DFT results

## intermetallic TaMn$_{3}$ (space group Fm-3m, No. 225)
DFT-r2SCAN results
shear modulus: 67 GPa
Young's modulus: 166 GPa

## LiSb3O4I2 (space group Amm2)
r2SCAN+rVV10 results
density: 6.03 g/cm³
energy above competing phases: 31 meV/atom
cohesive energy: 3.72 eV/atom

## intermetallic Hf$_{5}$Ru$_{3}$ (space group P4/mmm, No. 123)
DFT-r2SCAN results
shear modulus: 88 GPa
Young's modulus: 226 GPa

## yttrium niobium oxide Y$_{5}$Nb$_{2}$O$_{12}$ (space group C2/m, No. 12), (11-2) facet
DFT-r2SCAN results
surface energy: 0.9 J/m2

## intermetallic Lu$_{3}$Fe$_{7}$Co$_{2}$ (01-18) surface (space group R-3m, No. 166)
DFT-r2SCAN results
surface energy: 2.0 J/m2

## Ga$_{3}$In$_{28}$O$_{48}$Sb (111) surface (space group P-1, No. 2)
DFT-r2SCAN results
surface energy: 1.0 J/m2

## MnCo2Ga8 (space group Cmmm)
DFT-r2SCAN results
shear modulus: 54 GPa
Young's modulus: 135 GPa

## Li3GaF6 (space group R3)
DFT-HSE06 results
calculated band gap: 9.4 eV

## Ruddlesden-Popper Sr3Fe2O6 (space group I4/mmm), (001) surface
DFT-r2SCAN results
surface energy: 0.7 J/m2

## cesium lithium terbium chloride Cs$_{2}$LiTbCl$_{6}$ (space group Fm-3m, No. 225), ion: Cl, by: vacancy, directions: 1
a search for hops corrected in HSE06 (with a learned potential, which alone relaxed some or all structures) results
migration barrier for Cl by vacancies along the easiest path, by HSE06: 0.72 eV

## Ge$_{2}$MgO$_{7}$Sr$_{2}$ melilite
DFT-r2SCAN results
energy of formation: -2.6 eV/atom

## Bi$_{3}$O$_{7}$Sb (space group P-1, No. 2)
DFT-r2SCAN results
density-of-states mass of the electrons: 1.40 mₑ
density-of-states mass of the holes: 5.54 mₑ
electrons' least distance to the next band, among the states near their edge: 0.37 eV
electron mass in the lightest direction: 0.56 mₑ
electron mass in the heaviest direction: 1.61 mₑ
distance from the electrons' edge to the other spin's: 0.00 eV

## barium bismuth iron sulfide Ba$_{2}$BiFeS$_{5}$ (space group Pnma, No. 62)
r2SCAN+rVV10 results
bulk modulus: 36 GPa

## scandium sulfide Sc$_{2}$S (space group R-3m, No. 166)
r2SCAN+rVV10 results
net moment: 0.0 μB/atom

## Ag$_{2}$SeSiTe$_{2}$ (space group Cmc2$_{1}$, No. 36)
DFT-r2SCAN results
calculated band gap: 0.6 eV

## manganese carbide Mn$_{3}$C$_{2}$ (space group R-3c, No. 167), Si interstitial
DFT-r2SCAN results
volume that one added Si atom takes up: 13.3 Å³
change of the cell's net moment with one Si atom added: -1.08 μB